DFT results

When the (10-10) surface of AuInBi in P63mc (7.8 Å film) is calculated with HSE12s (remark: doubtful: it includes the strain energy of another functional's geometry), the specific surface energy is 0.36 J m⁻².
We ran HSE06 hybrid DFT on a Ru<sub>5</sub>Y<sub>6</sub>Mg(001) slab in #71 (7.2 Å film) (remark: doubtful: it includes the strain energy of another functional's geometry) and found that its specific surface energy is 1.75 J m⁻².
We ran HSEsol on an AuZr<sub>4</sub>Ge(101) slab in #124 (4.2 Å film) (remark: doubtful: it includes the strain energy of another functional's geometry) and found that its specific surface energy is 1.85 J m⁻².
When a Hg<sub>3</sub>STe<sub>2</sub>(010) slab in #44 (20.1 Å film) is calculated with Stillinger-Weber (force field), the specific surface energy is 0.45 J m⁻².